Computed values

Formula & Space group & System & Functional & Remark & Upper cutoff frequency for 50% of the cumulative phonon thermal conductivity [THz] & Phonon MFP at 50% thermal conductivity accumulation [nm] \\
\hline
4H-SiC & P63mc & Mg on C's site, 4H polytype, quasi-cubic (k) C site, charge +4, Mg relaxed off the site, like an interstitial beside a vacancy, no free-carrier scattering, 1e20 defects/cm³, 300 K, relaxation-time approximation & HSE06 (partly with r²SCAN force constants) + T-matrix and Boltzmann transport & the same calculation in r2SCAN missed its lab check on dopants that give free carriers; the defect's scattering is probably a little low; from a small supercell, whose images affect the defect strongly; rough, as an atom is too loosely held to be harmonic & 3.7 & 510 \\
cubic indium phosphide & F-43m, No. 216 & Sc_{In} defect, defect charge q = 0, n_def = 1 × 10^20 cm^-3, T = 300 K, RTA solution & PBEsol (partly with r²SCAN force constants) + T-matrix and Boltzmann transport & the same calculation in r2SCAN missed its lab check & 1.1 & 360 \\
cubic BN (boron nitride) & F-43m, No. 216 & Ge_{B} defect, q = +1, defect density 1×10²⁰ cm⁻³, RTA at 300 K, without phonon-carrier scattering & r²SCAN + T-matrix and Boltzmann transport & this method missed its lab check on dopants that give free carriers; the defect's scattering is probably a little low & 12 & 91 \\
wurtzite AlN & P63mc & Sc on Al's site, neutral, 1e20 defects/cm³, 300 K, relaxation-time approximation & HSE06 (partly with r²SCAN force constants) + T-matrix and Boltzmann transport & the same calculation in r2SCAN missed its lab check & 3.7 & 420 \\
β-Si3N4 & P63/m & vacancy on Si's site, charge -4, no free-carrier scattering, 1e20 defects/cm³, 300 K, relaxation-time approximation & PBEsol (partly with r²SCAN force constants) + T-matrix and Boltzmann transport & the same calculation in r2SCAN missed its lab check on dopants that give free carriers; the defect's scattering is probably a little low; this method makes the pure crystal's conductivity far too high; a lower structure may have been missed; this charge state may not be the stable one & 2.7 & 320 \\
ZB gallium arsenide & - & Na_{Ga} defect, q = -2, defect density 1×10²⁰ cm⁻³, RTA at 300 K, without phonon-carrier scattering & HSE06 (partly with r²SCAN force constants) + T-matrix and Boltzmann transport & the same calculation in r2SCAN missed its lab check on dopants that give free carriers; the defect's scattering is probably a little low & 2.1 & 93 \\
rhombohedral ZnInGaO4 (indium gallium zinc oxide) & R3m, No. 160 & Au_{Zn} defect, ordered cell, defect charge +1, defect density 1e20 cm⁻³, relaxation time approximation at 300 K, scattering by free carriers not included & r²SCAN + T-matrix and Boltzmann transport & this method missed its lab check on dopants that give free carriers; the defect's scattering is probably a little low; the real, disordered material conducts heat much less well & 1.3 & 250 \\
alpha-alumina & R-3c, No. 167 & In_{Al} defect, defect charge q = 0, n_def = 1 × 10^20 cm^-3, T = 300 K, RTA solution & PBEsol (partly with r²SCAN force constants) + T-matrix and Boltzmann transport & the same calculation in r2SCAN missed its lab check & 5.0 & 36 \\
C & Fd-3m & S on C's site, charge +2, no free-carrier scattering, 1e20 defects/cm³, 300 K, relaxation-time approximation & r²SCAN + T-matrix and Boltzmann transport & this method missed its lab check on dopants that give free carriers & 7.2 & 1200 \\
cubic boron phosphide & - & Si_{i} defect, defect charge q = 0, n_def = 1 × 10^20 cm^-3, T = 300 K, RTA solution & PBEsol (partly with r²SCAN force constants) + T-matrix and Boltzmann transport & the same calculation in r2SCAN missed its lab check; from a small supercell, whose images affect the defect strongly & 2.8 & 990 \\
B3 aluminum arsenide & - & Cu_{i} defect, q = +1, defect density 1×10²⁰ cm⁻³, RTA at 300 K, without phonon-carrier scattering & HSE06 (partly with r²SCAN force constants) + T-matrix and Boltzmann transport & the same calculation in r2SCAN missed its lab check on dopants that give free carriers; the defect's scattering is probably a little low & 1.5 & 230 \\
B3 aluminum phosphide & - & S_{P} defect, q = +1, defect density 1×10²⁰ cm⁻³, RTA at 300 K, without phonon-carrier scattering & HSE06 (partly with r²SCAN force constants) + T-matrix and Boltzmann transport & the same calculation in r2SCAN missed its lab check on dopants that give free carriers; the defect's scattering is probably a little low & 3.0 & 210 \\